LAK on r²SCAN geometries predicts that an H atom (neighbours Ga at 1.66 Å (which has 3 O), Zn at 1.96 Å (2 O), Zn at 2.04 Å (4 O); nearest O at 2.66 and 2.67 Å) at an O vacancy holding one H (charge 0; as H on metal; the missing O was bonded to 1 Ga and 2 Zn; nearest metals Zn at 1.9 Å, Ga at 1.9 Å, Zn at 2.2 Å, Ga at 2.8 Å and Zn at 2.9 Å) in amorphous-phase InGaZnO$_{4}$ (remark: a learned potential made the glass; the structure isn't a minimum in HSE06; this form is never the stable one in HSE06) has a s-channel spin population in the atom's projector augmented-wave sphere of 0.012 electrons.